| Compound | Space group | System | Method | Remark | Result |
|---|---|---|---|---|---|
| a-SiO₂ (4.1 OH/nm²) | - | O atom (in C2H5OSi; bonded to C and Si) of the adsorbed product of the step O-H* + (O)2Si(OEt)2* → (O)3Si(OEt)* + EtOH (earlier: Si(OEt)4 binds at O-H and loses OEt as EtOH, then the grafted group loses OEt as EtOH to another O-H), surface coverage 0.69 nm⁻² | r2SCAN on r2SCAN+rVV10 geometries | one small patch, and a learned potential made the glass; the surface is metastable, as it has a lower form; the product may have lower forms | Bader charge of O (ground state) -1.40 e; Bader charge of O (with the core hole, counting its charge) -0.78 e; adsorbate's gain of Bader electrons with the core hole (which overstates the charge transfer) 0.16 |
| oxygen vacancy (V_O) in amorphous indium silicon oxide with In:Si = 5:1 | - | Fermi energy at EC, chemical potential set by ½O₂ | HISS | a learned potential made the glass; not checked against measurements | standard deviation over sites of the formation energy (charge +2) 0.83 eV |
| amorphous GaZnO_x (Ga/Zn = 1/1) | - | Zn atom (bonded to 4 O at 1.91 to 2.31 Å), melt-quench model no. 3, without defects | r²SCAN | such values missed their lab check; a learned potential made the glass | quadrupole coupling C_Q of ⁶⁷Zn 36.5 MHz; field-gradient asymmetry η 0.54 |
| Ta4N3 | I4/mmm | interstitial Zn, vacancy-ordered rock-salt structure | optB86b-vdW on r2SCAN geometries | not checked against measurements | solution energy (against bulk Zn) 4.13 eV |
| β-Ga₂O₃, clean (010) surface | - | ordered monolayer of the carboxylic acid C7H6O2 (R-COOH → RCOO* + H*, R = phenyl, H* on a surface anion), 1.46 molecules/nm², 1 per cell | rev-vdW-DF2 | not checked against measurements; the uncoated surface has a lower, rebuilt form | reaction energy per molecule (from the uncoated surface and the gas, negative if favourable) -3.22 eV; reaction energy per area (from the uncoated surface and the gas, negative if favourable) -4.7 eV/nm² |
| gas-phase MeCp protonolysis Rh(MeCp)(1,3-cyclohexadiene) + CH₃CH₂OH → Rh(CH₃CH₂O)(1,3-cyclohexadiene) + MeCpH | - | MeCpH: 1-methylcyclopentadiene, chd: 1,3-cyclohexadiene | transition-state theory with Eckart tunneling on PBE0-D3(BJ)//ωB97X-D3(BJ) | the same calculation in ωB97M-V missed its lab check on rates | log10 of the rate constant in cm³ molecule⁻¹ s⁻¹ (100 °C, high-pressure limit) -32.7; log10 of the rate constant in cm³ molecule⁻¹ s⁻¹ (200 °C, high-pressure limit) -28.8; log10 of the rate constant in cm³ molecule⁻¹ s⁻¹ (300 °C, high-pressure limit) -26.4; log10 of the rate constant in cm³ molecule⁻¹ s⁻¹ (400 °C, high-pressure limit) -24.7 |
| ZrSiO₄ (zirconium(IV) silicate) | #141 | diffusion of interstitial B, path: the lowest for long-range travel, charge -1 | HSE06 | a rival form or path lies close; not checked against measurements | lowest principal value of the saddle's elastic dipole less the ground state's orientation average (positive if it expands the crystal) -18.1 eV; middle principal value of the saddle's elastic dipole less the ground state's orientation average (positive if it expands the crystal) -7.0 eV; highest principal value of the saddle's elastic dipole less the ground state's orientation average (positive if it expands the crystal) 8.6 eV |
| IrO₂ (iridium(IV) oxide) | #136 | Mn diffusing by the vacancy mechanism, Ir-site substitutional–vacancy pair, vacancy also on the Ir site | RPBE on r2SCAN geometries | the same calculation in r2SCAN missed its lab check; a saddle isn't fully relaxed; a lower path may be missing | activation energy of diffusion at a fixed vacancy concentration 3.74 eV |
| protonolysis channel of the gas-phase RhCl₃ + (CH₃)₂NNH₂ reaction leading to Rh(CH₃N(CH₃)NH)Cl₂ + HCl | - | - | ωB97X-D3(BJ) | a ground state's spin is unsure | activation entropy at 298 K and 1 bar (from separated reactants, singlet path) -194.7 J/(mol K); zero-point contribution to the activation enthalpy (from separated reactants, singlet path) -4.6 kJ/mol |
| theta-aluminum(III) oxide | - | Mg_Al, charge 0, spin 1/2, on the Al site with 6 O at a mean 1.93 Å, about C1 symmetry, nucleus: Al with 6 O at 1.87 to 1.96 Å, 1.96 Å from the atom with the most spin | DD-PBE0 on HSE06 geometries | HSE06, which gave the structure, may spread the hole too far | quadrupole coupling eQVzz/h of ²⁷Al 4.97 MHz; net spin on the atom (in its Voronoi cell) -0.006 electrons |
| wurtzite gallium mononitride | - | Mn_Ga–Nᵢ complex, charge +1, spin 2, about Cs symmetry, nucleus: N with 1 N at 1.27 Å, 2 Ga at 2.01 Å and 1 Mn at 2.03 Å, part of the defect, 2.03 Å from the atom with the most spin | HSE06 | a state with opposed spins is lower; not HSE06's ground state | isotropic ¹⁴N hyperfine coupling a 2.40 MHz; axial ¹⁴N hyperfine coupling b (A∥ = a + 2b) 4.43 MHz; quadrupole coupling eQVzz/h of ¹⁴N -1.58 MHz; field-gradient asymmetry η 0.29; net spin on the atom (in its Voronoi cell) 0.184 electrons; net s spin on the atom (in its PAW sphere) 0.005 electrons |
| gaseous SeH(NHtBu)⁻ | - | doublet, in loosely held pieces, anion of: (tert-butylamido)hydridoselenium | ωB97X-D3(BJ) | - | zero-point energy 3.851 eV |
| aqueous conversion of [Si(C9H6NO)(OH)4]⁻ (trigonal bipyramidal, singlet, ligand bound by 1 phenolic O) to [Si(C9H6NO)(OH)4]⁻ (octahedral, singlet, ligand bound by 1 phenolic O and 1 ring N) | - | ligand, in any protonation state: 8-hydroxyquinolinate | PBE0-D3(BJ)/SMD//B3LYP-D4 with no outer waters | not checked against measurements | standard Gibbs energy change at 25 °C 4.7 kJ/mol |
| a single Fe adatom at an A step (with a square microfacet) of Ir(111) | - | - | transition-state theory on r2SCAN+rVV10 | this method missed its lab check on barriers | rate per path of hopping along the step's foot (25 °C) 0.37 s⁻¹; rate per path of hopping along the step's foot (100 °C) 170 s⁻¹; rate per path of hopping along the step's foot (250 °C) 170000 s⁻¹; rate per path of hopping along the step's foot (400 °C) 8.3e+06 s⁻¹ |
| gaseous Ir(MeCp) | - | name: (methylcyclopentadienyl)iridium | G0W0@ωB97X-D3(BJ)//ωB97X-D3(BJ) | not checked against measurements | binding energy of occupied level 1 (counted from the highest, with levels of like energy grouped) 6.4 eV; binding energy of occupied level 2 (counted from the highest, with levels of like energy grouped) 6.4 eV; binding energy of occupied level 3 (counted from the highest, with levels of like energy grouped) 7.2 eV; binding energy of occupied level 4 (counted from the highest, with levels of like energy grouped) 7.5 eV; binding energy of occupied level 5 (counted from the highest, with levels of like energy grouped) 7.9 eV; binding energy of occupied level 6 (counted from the highest, with levels of like energy grouped) 8.3 eV |
| baddeleyite (zirconium(IV) oxide) | - | Pt_Zr, charge +1, spin 1/2, about C1 symmetry, nucleus: Zr with 7 O at 2.03 to 2.38 Å, 2.38 Å from the atom with the most spin | PBEsol on HSE06 geometries | not checked against measurements | quadrupole coupling eQVzz/h of ⁹¹Zr -40.0 MHz |
| decomposition of *(CH₃)₂NNH₂ to *N(CH₃)₂ and *NH₂ on CH₂CHCHCH₂-modified Mo(110) (CH₂CHCHCH₂ coverage 1.8 nm⁻²) | - | supercell area of 1.12 nm² | harmonic transition-state theory on RPBE//rev-vdW-DF2 | the layer has a lower arrangement that the search missed; may be too fast, as any rise to the separated fragments isn't counted | log10 of the forward rate constant in s⁻¹ (200 °C) 12.7; log10 of the forward rate constant in s⁻¹ (300 °C) 12.9; log10 of the forward rate constant in s⁻¹ (400 °C) 13.1 |
| AlN(101̄0) (clean surface) | - | surface N atom (bonded to 3 Al, and to B of the adsorbate; level with the adsorbate-free surface's top heavy atom) beside reacted B2H6 (rearranged), surface coverage 1.08 nm⁻² | r2SCAN ΔSCF on r2SCAN+rVV10 geometries | its lab check passed, but had no case like this; other products may be lower | core-level N 1s binding energy (from the vacuum level of the adsorbate-free surface, calibrated to one measured line) 401.66 eV; core-level N 1s binding-energy shift (relative to the substrate's own line) 0.55 eV; initial-state part of the N 1s shift (relative to the substrate's own line) 0.11 eV; final-state (screening) part of the N 1s shift (relative to the substrate's own line) 0.44 eV |
| O vacancy near the interface of SiO₂ on Si₀.₅Ge₀.₅(001) at the in-plane lattice constant of Si | - | site in the amorphous SiO₂ film, 5.6 Å off interface 1, CN = 2 (Si) | r²SCAN | one site in one model; shallow levels aren't counted | stable charge across the gap of Si0.5Ge0.5 0.00 e |
| zinc-blende gallium monophosphide | #216 | Te_P–V_P complex, charge +1, spin 1/2, about C1 symmetry, nucleus: Ga with 2 P at 2.41 to 2.43 Å, 1 Ga at 2.70 Å and 1 Te at 2.89 Å, 3.46 Å from the atom with the most spin | DD-PBE0 on HSE06 geometries | this charge is never the stable one | net spin on the atom (in its Voronoi cell) 0.066 electrons |
| zinc-blende AlAs | F-43m | Ti on Al's site, net spin 1 μB at charge 0 and 2 μB at charge -1 | DD-r2SCAN | - | mass-weighted displacement ΔQ between the charge states (0/-1) 1.23 amu^½ Å; largest displacement of an atom between the charge states (0/-1) 0.05 Å |
| β-trisilicon tetranitride | #176 | B_Si–C_Si complex, total magnetic moment 2 μB for q = +1 and 1 μB for q = 0, metastable configuration at q = 0 | HISS | such values missed their lab check | relaxation energy (charge +1, from the geometry of charge 0) 1.08 eV; Huang Rhys factor (charge +1, from the geometry of charge 0) 17; effective phonon energy (charge +1, along the +1/0 configuration coordinate) 59 meV; relaxation energy (charge 0, from the geometry of charge +1) 1.22 eV; Huang Rhys factor (charge 0, from the geometry of charge +1) 17; effective phonon energy (charge 0, along the +1/0 configuration coordinate) 65 meV |
| TiN (titanium(III) nitride) | #225 | ordered alloy with Zr substituting for 1 of 8 Ti atoms, neutral Ti7ZrN8 cell of symmetry Fm-3m | PBEsol | - | mean lattice constant a (of the host's cell) 4.255 Å |
| clean rutile TiO₂(110) | - | ordered monolayer of the phosphonic acid C2H7O3P (R-PO(OH)2 → RPO3H* + H*, R = ethyl, H* on a surface anion), 5.23 molecules/nm², 2 per cell | rev-vdW-DF2 | this kind of calculation missed its lab check; sensitive to the slab's thickness; such changes were mostly too negative; not every molecule is bonded to the surface; a proton has passed between the heads, so the equation gives their average form | change in work function on coating (the step in the vacuum level, with no band bending) -0.92 eV |